{"formula": "OH/H-terminated Si(100)-(2×1) (one of each per dimer, all OH on the same side of the dimer row)", "case": "Si atom (in a molecule with no bond to the surface; bonded to O and 3 C) of intact adsorbed SiMe3(OEt), adsorbed at an areal density of 0.85/nm²", "xc": "r2SCAN ΔSCF on r2SCAN+rVV10 geometries", "remark": "its lab check passed, but had no case like this; the surface is metastable, as it has a lower form", "Si 2p3/2 binding energy (referenced to the vacuum level of the adsorbate-free surface, calibrated to one measured line) [eV]": 106.24, "ΔBE(Si 2p3/2) vs. the substrate peak [eV]": 2.67, "initial-state contribution to the substrate-referenced silicon 2p3/2 binding-energy shift [eV]": 0.55, "final-state (screening) contribution to the Si 2p3/2 binding energy shift from the substrate line [eV]": 2.12}
{"formula": "clean (100)-oriented TiN surface", "case": "Si atom (in C4H12NSi; bonded to 2 H and N, and to N of the surface) of the adsorbed product of the step SiH2(NHtBu)2 → SiH2(NHtBu)* + NHtBu*, adsorbed at an areal density of 0.86/nm²", "xc": "RPBE ΔSCF on r2SCAN+rVV10 geometries", "remark": "its lab check passed, but had no case like this; the program warned about the relaxation's electronic state; the product may have lower forms; the hole is probably overscreened in this small cell", "Si 2p3/2 core-level binding energy relative to EF (calibrated against one experimental peak) [eV]": 101.97}
{"formula": "hydroxylated m-HfO₂(1̄11) slab with 2.3 singly coordinated and 2.3 bridge-bonded OH groups per nm² of surface", "case": "Si atom (bonded to C and 3 Cl, and to O of the surface) of intact adsorbed SiMeCl3, adsorbed at an areal density of 0.76/nm²", "xc": "r2SCAN ΔSCF on r2SCAN+rVV10 geometries", "remark": "its lab check passed, but had no case like this; at best metastable, as a reacted form is lower", "Si 2p3/2 binding energy (referenced to the vacuum level of the adsorbate-free surface, calibrated to one measured line) [eV]": 108.15}
{"formula": "clean, dimerized Si₀.₅Ge₀.₅(100) with p(2x2) dimer buckling", "case": "surface Si atom (bonded to Si and 2 Ge, and to F of the adsorbate; 0.4 Å below the adsorbate-free surface's top heavy atom; one of 2 alike) beside reacted XeF2 (split into Xe (with no bond to the surface) and 2 × F (on Si)), adsorbed at an areal density of 0.82/nm²", "xc": "PBEsol ΔSCF on r2SCAN+rVV10 geometries", "remark": "its lab check passed, but had no case like this; one random arrangement of the alloy; other products may be lower", "Si 2p3/2 binding energy (referenced to the vacuum level of the adsorbate-free surface, calibrated to one measured line) [eV]": 105.00, "ΔBE(Si 2p3/2) vs. the substrate peak [eV]": 0.70}